r2SCAN+rVV10 predicts that polar orthorhombic (Pca21) ZrO2 with Ti on 6.25% of the cation sites ((001) film at +1% biaxial strain, one quasi-random Zr30Ti2O64 cell, uniform polarization reversal with the polar and spacer layers swapping roles) has a cell volume per cation at the saddle point of 34.46 Å³ and a calculated band-gap energy (at the transition state) of 3.63 eV.
r2SCAN+rVV10 gives monoclinic (P21/c) HfO2 with Mg on 3.12% of the cation sites and compensating vacancies on 1.56% of the O sites (clamped to the polar phase's (111) plane at +2% biaxial strain, in its own lowest orientation, one quasi-random Hf31MgO63 cell) an average volume per cation of 33.16 Å³ and an average biaxial film stress σ_f (compressive negative) of -2.2 GPa.